LDA run on cubic GaP finished: ΔHf = -0.43 eV per atom [lab value: formation enthalpy -24.4 kcal/mol (sphalerite, 298 K, dissociation pressure)]
GGA-PBEsol run on TaNbSi4 (P2), Al substituting for Si (site 1 of 8), 8.33% Al finished: mean density of states in a window of roughly ±0.4 eV centred on EF = 0.293 states/eV per atom
RPBE run on BaSrZr2O6 (Fm-3m) finished: mean atomic volume = 15.2 Å³ per atom
GGA-PBEsol run on orthorhombic Ca1 F4 Zn1 (Cmmm, #65), Ag(Ca), 1 out of 4 finished: lattice parameter a = 6.947 Å, b lattice parameter = 7.088 Å, lattice parameter c = 3.296 Å, average distance from the dopant site to its 6 nearest neighbors = 2.210 Å, relative variation of the volume per atom = -0.540 %
GGA-PBEsol run on Fe2PtNi3 (P4/mmm), (110) surface, 5.4 Å film finished: net spin moment = 1.36 μB per atom
GGA-PBE run on rock-salt HfN (Fm-3m, #225), neutral N(i), 32-site supercell, μ_Hf at the Hf-rich limit (remark: doubtful: it includes the strain energy of another functional's geometry) finished: E_form = 7.13 eV
PET-OMAD-S (machine-learned potential) run on Ir2P (Fm-3m), (111) surface, 6.5 Å film finished: surface formation energy = 2.28 J/m^2
PET-MAD-S 1.6+D3(BJ) (machine-learned potential) run on SrI2 (Pnma), (001) surface, 17.0 Å film finished: surface formation energy = 0.53 J/m^2
GGA-PBEsol run on tetragonal O8 W1 Zr3 (P-4m2, #115) finished: mean atomic volume = 10.6 Å³ per atom
r²SCAN run on tetragonal O1 S1 Th1 (P4/nmm, #129), (100) facet, film 3.9 angstroms in thickness finished: surface formation energy = 0.69 J/m^2
LDA run on monoclinic Mo3 Nb1 S3 Se5 (Pm, #6) finished: ΔHf = -0.90 eV per atom
GGA-PBEsol run on rhombohedral Al1 Ga1 In2 O6 (R3, #146) finished: density ρ = 6.587 g/cm3, average distance from each atom to its closest neighbor = 1.958 Å, lattice parameter a = 5.209 Å, lattice parameter c = 13.59 Å, average bond length from Al to its 6 closest atoms = 1.943 Å, average bond length from In to its 6 closest atoms = 2.189 Å